Calculated properties

Calculations on L12 Ag3In (biaxially strained by +1.6% in the (111) plane) with GGA-PBE (remark: without LO-TO splitting) yield a maximum zone-center phonon frequency (no LO-TO splitting) of 139 1/cm.